GGA-PBEsol run on BSi2P [I-42d], (110) slab, 5.3 Å film finished: computed bandgap = 0.00 eV
GGA-PBEsol run on Ge2SnTe4 [P-1], substitutional Bi impurity at the Ge site (BiGe), 1 in 10 finished: density of states within about 0.4 eV of the Fermi energy = 0.402 states/eV per atom